Computed values

an isolated Os⁰–Pt⁰ atom pair (lowest electronic state found, relative to the separated-atom limit) was studied in scalar-relativistic CCSD(T) (remark: not checked against measurements; lacks spin-orbit coupling, which matters here), where its interaction energy (1.1 Å apart) equals 190.2 eV, its interaction energy (1.2 Å apart) equals 116.0 eV, its interaction energy (1.3 Å apart) equals 70.22 eV, its interaction energy (1.4 Å apart) equals 41.93 eV, its interaction energy (1.5 Å apart) equals 24.44 eV and its interaction energy (1.6 Å apart) equals 13.65 eV.
an isolated S⁰–Ru⁰ atom pair (lowest electronic state found, relative to the separated-atom limit) was studied in scalar-relativistic Hartree-Fock (remark: not checked against measurements), where its interaction energy (2 Å apart) equals -0.838 eV.
Within scalar-relativistic Hartree-Fock, an isolated V⁰–Hg⁰ atom pair (lowest electronic state found, relative to the separated-atom limit) (remark: not checked against measurements) is found to have an interaction energy (2.2 Å apart) of 2.608 eV, an interaction energy (2.4 Å apart) of 1.456 eV and an interaction energy (2.6 Å apart) of 0.906 eV.
Within scalar-relativistic r2SCAN, an isolated Mg⁰–Ba⁰ atom pair (lowest electronic state found, relative to the separated-atom limit) (remark: not checked against measurements) is found to have an interaction energy (0.2 Å apart) of 11530.7 eV, an interaction energy (0.25 Å apart) of 7121.1 eV, an interaction energy (0.3 Å apart) of 4740.9 eV, an interaction energy (0.35 Å apart) of 3272.5 eV, an interaction energy (0.4 Å apart) of 2303.3 eV and an interaction energy (0.45 Å apart) of 1667.3 eV.
Within scalar-relativistic CCSD(T), an isolated pair of neutral Ir and Bi atoms (lowest electronic state found, relative to the separate atoms) (remark: not checked against measurements) is found to have an interaction energy (0.45 Å apart) of 8289.1 eV, an interaction energy (0.9 Å apart) of 619.3 eV, an interaction energy (1 Å apart) of 389.7 eV and an interaction energy (1.1 Å apart) of 250.4 eV.
an isolated Fe⁰–Ga⁰ atom pair (lowest electronic state found, relative to the separated-atom limit) was studied in scalar-relativistic MP2 (remark: not checked against measurements; far from CCSD(T), as second order isn't enough), where its interaction energy (1.3 Å apart) equals 21.44 eV and its interaction energy (1.4 Å apart) equals 13.12 eV.
Within scalar-relativistic PBE0, an isolated pair of neutral I and Hg atoms (lowest electronic state found, relative to the separate atoms) (remark: not checked against measurements) is found to have an interaction energy (1.5 Å apart) of 42.09 eV, an interaction energy (1.6 Å apart) of 27.73 eV, an interaction energy (1.8 Å apart) of 11.67 eV, an interaction energy (2 Å apart) of 4.374 eV, an interaction energy (2.2 Å apart) of 1.131 eV and an interaction energy (2.4 Å apart) of -0.206 eV.
an isolated Si⁰–Y⁰ atom pair (lowest electronic state found, relative to the separated-atom limit) was studied in scalar-relativistic CCSD(T) (remark: not checked against measurements), where its interaction energy (0.25 Å apart) equals 6267.4 eV, its interaction energy (0.3 Å apart) equals 4081.6 eV, its interaction energy (0.35 Å apart) equals 2805.8 eV, its interaction energy (0.4 Å apart) equals 2020.4 eV, its interaction energy (0.45 Å apart) equals 1494.6 eV and its interaction energy (0.5 Å apart) equals 1103.6 eV.
Within scalar-relativistic MP2, an isolated pair of neutral Be and Mo atoms (lowest electronic state found, relative to the separate atoms) (remark: not checked against measurements) is found to have an interaction energy (0.35 Å apart) of 1020.3 eV, an interaction energy (0.4 Å apart) of 720.4 eV, an interaction energy (0.45 Å apart) of 520.0 eV, an interaction energy (0.5 Å apart) of 384.2 eV, an interaction energy (0.6 Å apart) of 222.7 eV and an interaction energy (0.7 Å apart) of 135.7 eV.
Within scalar-relativistic ωB97M-V, an isolated Ge⁰–Ta⁰ atom pair (lowest electronic state found, relative to the separated-atom limit) (remark: not checked against measurements; lacks spin-orbit coupling, which matters here) is found to have an interaction energy (1.6 Å apart) of 11.02 eV, an interaction energy (1.8 Å apart) of 2.617 eV, an interaction energy (2 Å apart) of -0.849 eV and an interaction energy (2.2 Å apart) of -1.903 eV.
an isolated pair of neutral K and Ge atoms (lowest electronic state found, relative to the separate atoms) was studied in scalar-relativistic MP2 (remark: not checked against measurements), where its interaction energy (1.1 Å apart) equals 70.90 eV, its interaction energy (1.2 Å apart) equals 47.69 eV, its interaction energy (1.3 Å apart) equals 32.27 eV, its interaction energy (1.4 Å apart) equals 22.08 eV, its interaction energy (1.5 Å apart) equals 15.31 eV and its interaction energy (1.6 Å apart) equals 10.76 eV.
an isolated He⁰–Be⁰ atom pair (lowest electronic state found, relative to the separated-atom limit) was studied in scalar-relativistic PBE0 (remark: not checked against measurements), where its interaction energy (2 Å apart) equals 0.500 eV, its interaction energy (2.2 Å apart) equals 0.309 eV, its interaction energy (2.4 Å apart) equals 0.184 eV, its interaction energy (2.6 Å apart) equals 0.106 eV, its interaction energy (2.8 Å apart) equals 0.059 eV and its interaction energy (3 Å apart) equals 0.031 eV.
Within scalar-relativistic CCSD(T), an isolated He⁰–Ir⁰ atom pair (lowest electronic state found, relative to the separated-atom limit) (remark: not checked against measurements; lacks spin-orbit coupling, which matters here) is found to have an interaction energy (0.6 Å apart) of 140.4 eV, an interaction energy (0.7 Å apart) of 80.63 eV, an interaction energy (0.8 Å apart) of 47.40 eV, an interaction energy (0.9 Å apart) of 28.00 eV, an interaction energy (1 Å apart) of 16.42 eV and an interaction energy (1.1 Å apart) of 9.527 eV.
an isolated pair of neutral Cr and W atoms (lowest electronic state found, relative to the separate atoms) was studied in scalar-relativistic PBE0 (remark: not checked against measurements), where its interaction energy (0.3 Å apart) equals 9822.1 eV, its interaction energy (0.35 Å apart) equals 6536.8 eV, its interaction energy (0.4 Å apart) equals 4439.7 eV, its interaction energy (0.45 Å apart) equals 3088.6 eV, its interaction energy (0.5 Å apart) equals 2207.1 eV and its interaction energy (0.6 Å apart) equals 1193.9 eV.
an isolated Mo⁰–Hg⁰ atom pair (lowest electronic state found, relative to the separated-atom limit) was studied in scalar-relativistic LDA (remark: not checked against measurements), where its interaction energy (0.4 Å apart) equals 7666.5 eV, its interaction energy (0.45 Å apart) equals 5344.5 eV, its interaction energy (0.5 Å apart) equals 3809.4 eV, its interaction energy (0.6 Å apart) equals 2087.6 eV, its interaction energy (0.7 Å apart) equals 1215.0 eV and its interaction energy (0.8 Å apart) equals 720.0 eV.
an isolated pair of neutral B and As atoms (lowest electronic state found, relative to the separate atoms) was studied in scalar-relativistic CCSD(T) (remark: not checked against measurements), where its interaction energy (1.4 Å apart) equals 1.215 eV, its interaction energy (1.5 Å apart) equals -0.768 eV and its interaction energy (1.6 Å apart) equals -1.832 eV.
Within scalar-relativistic MP2, an isolated Br⁰–Au⁰ atom pair (lowest electronic state found, relative to the separated-atom limit) (remark: not checked against measurements) is found to have an interaction energy (0.5 Å apart) of 3270.4 eV, an interaction energy (0.8 Å apart) of 600.5 eV, an interaction energy (0.9 Å apart) of 368.0 eV, an interaction energy (1 Å apart) of 226.2 eV, an interaction energy (1.1 Å apart) of 140.0 eV and an interaction energy (1.2 Å apart) of 87.24 eV.
an isolated Tc⁰–Hf⁰ atom pair (lowest electronic state found, relative to the separated-atom limit) was studied in scalar-relativistic r2SCAN (remark: not checked against measurements), where its interaction energy (0.35 Å apart) equals 10340.3 eV, its interaction energy (0.4 Å apart) equals 7073.0 eV, its interaction energy (0.45 Å apart) equals 4946.3 eV, its interaction energy (0.5 Å apart) equals 3470.7 eV, its interaction energy (0.6 Å apart) equals 1820.1 eV and its interaction energy (0.7 Å apart) equals 1029.1 eV.
Within scalar-relativistic ωB97M-V, an isolated Ca⁰–Cd⁰ atom pair (lowest electronic state found, relative to the separated-atom limit) (remark: not checked against measurements) is found to have an interaction energy (0.6 Å apart) of 982.1 eV, an interaction energy (0.7 Å apart) of 568.5 eV, an interaction energy (0.8 Å apart) of 340.3 eV, an interaction energy (0.9 Å apart) of 214.0 eV, an interaction energy (1 Å apart) of 140.3 eV and an interaction energy (1.1 Å apart) of 94.54 eV.
an isolated Mn⁰–Te⁰ atom pair (lowest electronic state found, relative to the separated-atom limit) was studied in scalar-relativistic MP2 (remark: not checked against measurements; less sure, as one determinant describes the pair poorly), where its interaction energy (1.4 Å apart) equals 30.37 eV.
Within scalar-relativistic PBE0, an isolated B⁰–Na⁰ atom pair (lowest electronic state found, relative to the separated-atom limit) (remark: not checked against measurements) is found to have an interaction energy (0.6 Å apart) of 101.3 eV, an interaction energy (0.7 Å apart) of 59.93 eV, an interaction energy (0.8 Å apart) of 37.24 eV, an interaction energy (0.9 Å apart) of 24.39 eV, an interaction energy (1 Å apart) of 16.77 eV and an interaction energy (1.1 Å apart) of 11.97 eV.
an isolated Mo⁰–In⁰ atom pair (lowest electronic state found, relative to the separated-atom limit) was studied in scalar-relativistic MP2 (remark: not checked against measurements), where its interaction energy (1.5 Å apart) equals 30.67 eV, its interaction energy (1.8 Å apart) equals 9.083 eV, its interaction energy (2 Å apart) equals 3.652 eV, its interaction energy (2.2 Å apart) equals 1.089 eV, its interaction energy (2.4 Å apart) equals -0.092 eV and its interaction energy (2.6 Å apart) equals -0.733 eV.
Within scalar-relativistic LDA, an isolated pair of neutral Mn and Kr atoms (lowest electronic state found, relative to the separate atoms) (remark: not checked against measurements) is found to have an interaction energy (0.25 Å apart) of 9348.0 eV, an interaction energy (0.3 Å apart) of 6152.3 eV, an interaction energy (0.35 Å apart) of 4173.0 eV, an interaction energy (0.4 Å apart) of 2842.7 eV, an interaction energy (0.45 Å apart) of 2008.4 eV and an interaction energy (0.5 Å apart) of 1469.0 eV.
an isolated Br⁰–Pt⁰ atom pair (lowest electronic state found, relative to the separated-atom limit) was studied in scalar-relativistic CCSD(T) (remark: not checked against measurements; lacks spin-orbit coupling, which matters here), where its interaction energy (1.8 Å apart) equals 1.220 eV, its interaction energy (2 Å apart) equals -2.026 eV and its interaction energy (2.2 Å apart) equals -2.928 eV.
an isolated pair of neutral S and La atoms (lowest electronic state found, relative to the separate atoms) was studied in scalar-relativistic Hartree-Fock (remark: not checked against measurements), where its interaction energy (0.25 Å apart) equals 9337.3 eV, its interaction energy (0.3 Å apart) equals 6164.7 eV, its interaction energy (0.35 Å apart) equals 4146.0 eV, its interaction energy (0.4 Å apart) equals 2904.7 eV, its interaction energy (0.45 Å apart) equals 2112.2 eV and its interaction energy (0.5 Å apart) equals 1581.9 eV.
Within scalar-relativistic ωB97M-V, an isolated F⁰–Mg⁰ atom pair (lowest electronic state found, relative to the separated-atom limit) (remark: not checked against measurements) is found to have an interaction energy (0.9 Å apart) of 46.19 eV, an interaction energy (1 Å apart) of 26.52 eV, an interaction energy (1.1 Å apart) of 13.53 eV, an interaction energy (1.2 Å apart) of 5.611 eV, an interaction energy (1.3 Å apart) of 0.917 eV and an interaction energy (1.4 Å apart) of -1.791 eV.
an isolated K⁰–Mo⁰ atom pair (lowest electronic state found, relative to the separated-atom limit) was studied in scalar-relativistic Hartree-Fock (remark: not checked against measurements), where its interaction energy (2 Å apart) equals 5.046 eV, its interaction energy (2.2 Å apart) equals 3.042 eV, its interaction energy (2.4 Å apart) equals 1.872 eV, its interaction energy (2.6 Å apart) equals 1.145 eV, its interaction energy (2.8 Å apart) equals 0.677 eV and its interaction energy (3 Å apart) equals 0.375 eV.
an isolated Mg⁰–Ni⁰ atom pair (lowest electronic state found, relative to the separated-atom limit) was studied in scalar-relativistic ωB97M-V (remark: not checked against measurements), where its interaction energy (0.45 Å apart) equals 903.4 eV, its interaction energy (0.5 Å apart) equals 663.5 eV, its interaction energy (0.6 Å apart) equals 381.3 eV, its interaction energy (0.7 Å apart) equals 232.1 eV, its interaction energy (0.8 Å apart) equals 142.0 eV and its interaction energy (0.9 Å apart) equals 85.92 eV.
Within scalar-relativistic ωB97M-V, an isolated F⁰–Re⁰ atom pair (lowest electronic state found, relative to the separated-atom limit) (remark: not checked against measurements) is found to have an interaction energy (0.2 Å apart) of 10505.3 eV, an interaction energy (0.25 Å apart) of 6457.1 eV, an interaction energy (0.3 Å apart) of 4166.4 eV, an interaction energy (0.35 Å apart) of 2767.1 eV, an interaction energy (0.4 Å apart) of 1907.1 eV and an interaction energy (0.45 Å apart) of 1356.7 eV.
Within scalar-relativistic PBE0, an isolated B⁰–Ag⁰ atom pair (lowest electronic state found, relative to the separated-atom limit) (remark: not checked against measurements) is found to have an interaction energy (1.5 Å apart) of 1.495 eV, an interaction energy (1.6 Å apart) of 0.084 eV and an interaction energy (1.8 Å apart) of -1.341 eV.
Within scalar-relativistic CCSD(T), an isolated C⁰–S⁰ atom pair (lowest electronic state found, relative to the separated-atom limit) (remark: not checked against measurements; the basis may hold a barely bound electron too tightly) is found to have an interaction energy (0.15 Å apart) of 3815.7 eV.
an isolated pair of neutral Ar and Cs atoms (lowest electronic state found, relative to the separate atoms) was studied in scalar-relativistic CCSD(T) (remark: not checked against measurements), where its interaction energy (0.4 Å apart) equals 3165.6 eV, its interaction energy (0.45 Å apart) equals 2312.4 eV, its interaction energy (0.5 Å apart) equals 1739.9 eV, its interaction energy (0.6 Å apart) equals 1012.5 eV, its interaction energy (0.7 Å apart) equals 617.3 eV and its interaction energy (0.8 Å apart) equals 404.7 eV.